In experiments on SrO2 (I4/mmm), the formation enthalpy is -651 kJ/mol. Calculations on SrO2 (C2/c) with r2SCAN yield a ΔH$_f$ of -2.09 eV per atom.

Calculations on Au1 Pt3 Ru2 V2 (Fmmm) with r2SCAN (remark: doubtful: the cell and its end members may not have kept one structure) yield a mixing enthalpy with respect to P4/mmm VRuPt$_2$ and P4/mmm VRuAu$_2$ of 31.88 meV atom⁻¹.

With r2SCAN, we obtain for Au1 La1 Si1 Zn2 (Imm2) a density of electronic states g(E) within roughly 0.2 eV on either side of the Fermi level of 0.336 states/eV per atom, a ħω_p (directional average) of 4.905 eV and a ρ × λ (directional average) of 15.62 10⁻¹⁶ Ω m².

With GAM, we obtain for Ag6 Ca3 Mg1 Sc2 (I4mm) a density of electronic states g(E) within roughly 0.4 eV on either side of the Fermi level of 0.802 states/eV per atom and a mixing enthalpy with respect to P4/mmm Ca$_2$ScAg$_3$ and P4/mmm Mg$_2$ScAg$_3$ of 7.688 meV atom⁻¹.

With r2SCAN, we obtain for Al1 O2 S1 Sb1 (P4mm) a computed energy gap of 1.60 eV.

With EAM (force field), we obtain for Ag1 Cu4 Ti1 (F$\bar{4}$3m) (+3% shear strain between [001] and [110]) a strain energy of 2.284 meV atom⁻¹ and a tangential stress of 1.759 GPa.

With PET-OMat-S (machine-learned potential), we obtain for Au3 S4 Ti1 Tl1 (P$\bar{4}$3m) a bulk modulus K of 44 GPa.

Calculations on ZrNb2CN2 (I4/mmm) with HSE06 yield a computed energy gap of 0.00 eV.

Calculations on Cs1 Se3 Si1 (P$\bar{1}$) with PBEsol yield a bulk modulus K of 15 GPa.

With r2SCAN, we obtain for Al1 Na1 Te2 (P$\bar{3}$m1) a density ρ of 4.688 g/cm^3, an average nearest-neighbor distance of 2.921 Å, an a of 4.090 Å, a c-axis length of 7.460 Å and an average distance from the Al site to its 6 nearest neighbors of 2.823 Å.

With WC, we obtain for Ge1 Hg1 Li2 S2 Te2 (Fmm2) (remark: doubtful: the gap is so narrow that the bands may be inverted) a conduction-band effective mass of 0.21 m_e.

With vdW-DF3-opt2, we obtain for ZrHfSn (P4/nmm) a density of electronic states g(E) within roughly 0.2 eV on either side of the Fermi level of 0.756 states/eV per atom.